Formula & Theory & Remark & Result \\
\hline
I4/mmm Cs2HgO2(001) on P4/nmm BaHCl(001) & r²SCAN+rVV10 & - & work of separation 0.197 J/m²; minimum atom–atom distance between film and substrate 3.41 Å; interfacial dipole shift -0.912 eV \\
cubic La(111)/cubic TiC(100) junction & r²SCAN+rVV10 & - & work of separation 2.44 J/m²; minimum atom–atom distance between film and substrate 2.56 Å; contact potential difference Φ(La) − Φ(TiC) -1.27 eV \\
LiCoO2(10-14)/SrTiO3(100) stack & r²SCAN+rVV10 & - & work of separation 2.48 J/m²; minimum atom–atom distance between film and substrate 1.96 Å; interfacial dipole shift -0.0834 eV \\
orthorhombic LaInO$_3$(001)/cubic Ge(110) junction, lattice match 2 & r²SCAN+rVV10 & - & work of separation 1.41 J/m²; minimum atom–atom distance between film and substrate 1.84 Å; interfacial dipole shift -0.849 eV \\
tetragonal ScVO$_4$(110)/tetragonal TeO$_2$(101) junction & r²SCAN+rVV10 & - & work of separation 0.416 J/m²; minimum atom–atom distance between film and substrate 2.03 Å; interfacial dipole shift 0.340 eV \\
trigonal Ag$_2$F(01$\bar{1}$1)/orthorhombic CrB(010) junction & r²SCAN+rVV10 & - & work of separation 2.64 J/m²; minimum atom–atom distance between film and substrate 1.95 Å; contact potential difference Φ(Ag$_2$F) − Φ(CrB) 0.450 eV \\
Cmcm InBr(110) on Pnma La2TiO5(100), fit 2 & r²SCAN+rVV10 & - & work of separation 1.13 J/m²; minimum atom–atom distance between film and substrate 2.22 Å; interfacial dipole shift 1.35 eV \\
cubic Pt(110)/orthorhombic Ni$_3$B(010) junction, lattice match 3 & r²SCAN+rVV10 & - & work of separation 4.44 J/m²; minimum atom–atom distance between film and substrate 2.29 Å; contact potential difference Φ(Pt) − Φ(Ni$_3$B) 0.506 eV \\
monoclinic Hf$_2$Te(001)/TiSi$_2$(111) [Fddd] junction & r²SCAN+rVV10 & - & work of separation 1.21 J/m²; minimum atom–atom distance between film and substrate 2.64 Å; contact potential difference Φ(Hf$_2$Te) − Φ(TiSi$_2$) -1.02 eV \\
hexagonal NbAu$_2$(10$\bar{1}$0)/tetragonal Sr$_3$SiO$_5$(110) junction, lattice match 2 & r²SCAN+rVV10 & this method failed a lab check: work of separation & work of separation 1.81 J/m² \\
monoclinic MoTe$_2$(001)/tetragonal HfGeO$_4$(112) junction & r²SCAN+rVV10 & this method failed a lab check: work of separation & work of separation 0.472 J/m² \\
tetragonal PbTiO$_3$(100)/cubic ZnTe(110) junction & r²SCAN+rVV10 & - & work of separation 0.510 J/m²; minimum atom–atom distance between film and substrate 1.99 Å; interfacial dipole shift -0.506 eV \\